Within rev-vdW-DF2, CH3(ad) on a Rh(211) slab preloaded with 1.7 C5H4Et groups per nm² (cell cross-section 1.78 nm^2) is found to have a minimum adsorbate–surface C–Rh distance of 2.10 Å, a minimum adsorbate–surface H–Rh distance of 1.93 Å and a maximum C-H bond length within the adsorbate of 1.15 Å.